We ran r2SCAN+rVV10 on beryllium aluminum selenide (BeAl₂Se₄) (I4̄) (temperature: 300) and found that its maximum directional lattice thermal conductivity at 300 K from the Boltzmann transport equation with r2SCAN is 17.03 W m⁻¹ K⁻¹, its direction-averaged phonon thermal conductivity of the isotopically pure crystal at 300 K from the Boltzmann transport equation with r2SCAN is 17.31 W m⁻¹ K⁻¹, its r2SCAN BTE 4ph share of heat-carrying phonon scattering at T = 300 K is 5.3 %, its r2SCAN BTE mean free path Λ50 at 50% thermal conductivity accumulation at 300 K is 113.3 nm, its BTE-calculated LTC along the a axis at 300 K using r2SCAN is 15.30 W m⁻¹ K⁻¹ and its BTE-calculated b-direction phonon thermal conductivity κph at 300 K in r2SCAN is 15.30 W m⁻¹ K⁻¹.
When Th(CN₂)₂ (Fddd) is calculated with r2SCAN+rVV10, the bulk modulus B0 is 126 GPa.
When NH₄AlGeO₄ (Pna2₁) is calculated with r2SCAN, the bulk modulus B0 is 48 GPa.
When the LiAlSiTe₄ (001) surface (Pm) is calculated with r2SCAN, the surface energy is 0.2 J/m2.
We ran r2SCAN on the intermetallic TaMo₂ (101̄0) surface (P3̄m1) and found that its electron work function is 3.9 eV.
When bismuth tantalum vanadium oxide (Bi₄TaV₃O₁₆) (C2) is calculated with r2SCAN+U, the formation energy per atom is -2.1 eV per atom.
We ran r2SCAN on yttrium carbide (Y₄C₇) (P2₁/c) and found that its r2SCAN BTE mean free path Λ50 at 50% thermal conductivity accumulation at 300 K is 41.6 nm and its r2SCAN BTE 4ph share of heat-carrying phonon scattering at T = 300 K is 5.9 %.
We ran PBEsol on yttrium cadmium zinc phosphide (YCd₂ZnP₃) (P6₃/mmc) and found that its formation energy per atom is -0.6 eV per atom.
When BeSnAsP (Cc) is calculated with Boltzmann equation in r2SCAN, the off-diagonal share of the lattice thermal conductivity at 300 K from r2SCAN Boltzmann transport is 0.11 %, the ratio of maximum to minimum directional lattice thermal conductivity at 300 K from the Boltzmann transport equation with the r2SCAN functional is 1.11, the lattice contribution to the thermal conductivity along the least conducting axis at 300 K, calculated by solving the BTE with the r²SCAN functional is 26.40 W m⁻¹ K⁻¹, the r2SCAN Boltzmann-equation mean phonon linewidth relative to frequency at 300 K is 0.40 % and the κl,avg (300 K, phonon BTE, r2SCAN) is 27.98 W m⁻¹ K⁻¹.
When the (001) surface of Gd4Al4O11 (Pm) is calculated with r2SCAN, the surface energy is 1.6 J/m2.
When strontium bismuth oxide (Sr₅Bi₃O₁₂) (P1̄) is calculated with r2SCAN, from the Fermi surface, the average plasma frequency ωp is 1.20 eV.
When Ba3Al2Si3 (R32) is calculated with vdW-DF3-opt2, the net magnetic moment μ is 0.0 μB per atom.
We ran r2SCAN on YAgOTe (P4/nmm) and found that its formation energy per atom is -2.0 eV per atom.
When strontium magnesium zinc nitride (SrMgZnN₂) (C2/m) is calculated with r2SCAN, the mean atomic volume is 15 Å³/atom.
We ran r2SCAN on the (11-20) surface of TlScO3 (R3c) and found that its valence band maximum below the vacuum level is 6.6 eV.
We ran r2SCAN on vanadium molybdenum carbide (V₃MoC₄) (P6₃/mmc) and found that its formation energy per atom is -0.4 eV per atom.